Q: What does RPBE//rev-vdW-DF2 give for the SiF$_{3}$N(CH$_{3}$)$_{2}$* → N(CH$_{3}$)$_{2}$* + SiF$_{3}$* step on the Si-terminated IrSi(011) surface, indexed with b < a < c (remark: the reactant is unbound in this method, so this means little)?
A: The energy barrier for the surface reaction from the adsorbed initial state is 0.40 eV.

Task: estimate the RPBE result for carbon incorporated interstitially at the asymmetric Σ75 (3 $\bar{4}$ 0)/(2 $\bar{1}$1 10) interface between CsCl-type RuAl grains misoriented by 52.2° (site ranked 89 of 125 from the most stable by a learned potential, 0.75 solute atoms per nm²) (remark: not checked against measurements).
Answer: impurity segregation energy measured from its most stable position in bulk RuAl (negative if trapped) 0.47 eV

Task: estimate the r2SCAN ΔSCF result for an O atom (bonded to 3 Hf at 2.06 to 2.11 Å; 4.9 Å into the monoclinic HfO2(001) from the electrode's outer plane) in a stack of monoclinic HfO$_{2}$(001) sandwiched between Ti$_{3}$AlC(001) electrodes (remark: atoms' shifts narrowly missed their lab check; one small model of the interface; the stack's own moments are left out; the oxide's binding energies are probably too high).
Answer: O 1s core-level binding energy referenced to E$_{F}$ and calibrated against one experimental peak 531.75 eV

Q: What does DFT-PBEsol give for polar orthorhombic ZrO$_{2}$ (space group Pca2_1) with 6.25% of the cations replaced by Gd and 3.12% of the anions replaced by F (stress-free, one quasi-random Zr30Gd2O62F2 cell, uniform polarization reversal through the tetragonal structure) (remark: the same calculation in r2SCAN+rVV10 missed its lab check; real films switch at far lower fields)?
A: The intrinsic E$_{c}$ from the steepest slope of the path (forward) is 8.9 MV/cm and the theoretical intrinsic coercivity from the steepest slope of the polarization-reversal path, backward is 8.8 MV/cm.

Q: What does optB88-vdW//r2SCAN+rVV10 give for the reaction O-[C4H12NSi]* + Ru(EtCp)(NC4H4) → O-Ru(NC4H4)* + [C4H12NSi]EtCp (Ru(EtCp)(NC4H4) = (ethylcyclopentadienyl)(pyrrolyl)ruthenium) at a full inhibitor layer of bis(dimethylamino)dimethylsilane (bound by SiMe2(NMe2)2 + H* → SiC4H12N* + C2H7N; 2.1 per nm²) on amorphous SiO$_{2}$ film surface with an areal OH density of 4.1/nm² (1.45 nm² cell) (remark: not checked against measurements; a higher saddle may lie on the way; from a constrained structure, not a true saddle; one patch of a glass that a learned potential made; the slab has a lower form)?
A: The ΔE‡ relative to the separated reactants is 2.68 eV and the transition-state energy relative to the adsorbed state is 3.65 eV.

Task: estimate the rev-vdW-DF2 result for the reaction ScCp2Cl* + Al(N(CH3)2)2* → ScCp2* + Al(N(CH3)2)2Cl* on Al/Sc-terminated Al3Sc(111).
Answer: scandium-chlorine distance in the activated complex (bond being broken) 2.71 Å, d(Cl–Al) at the transition state for the incipient bond 3.02 Å, ν$_{imag}$ of the transition state (magnitude, slab frozen) 72 cm^-1 and zero-point vibrational energy correction to the forward reaction barrier -0.03 eV

Task: estimate the ωB97M-V/SMD//B3LYP-D4 result for the aqueous cleavage of the Si-N bond of Si(NH2)2F-NHSiH3 (a cluster model of silicon nitride) by NH3 (3 further explicit waters, etchant at 1 mol/L, associative path) (remark: this method missed its lab check; probably overstates the barrier, as another protonated group would leave first; ωB97M-V's Si-N barriers are far below those from measured etch rates).
Answer: activation free energy at 25 °C (largest rise from the reactants or any earlier minimum) 90.1 kJ mol⁻¹, per-bond log10 TST rate (rate in s⁻¹) for 1 M etchant at T = 25 °C -3.0 and log10 k$_{Eyring}$ (second order, per bond, k in L mol⁻¹ s⁻¹, dilute limit, 25 °C) 0.1

Task: estimate the rev-vdW-DF2 result for an ordered monolayer of the carboxylic acid C13H26O2 (R-COOH → RCOO* + H*, R = dodecyl, H* on a surface anion) on clean (0001) facet of α-phase Al$_{2}$O$_{3}$ (5.11 molecules per nm², 1 per cell) (remark: this kind of calculation missed its lab check).
Answer: monolayer height, measured from the uncoated surface's highest atom to the molecules' highest atom with H omitted 16.0 Å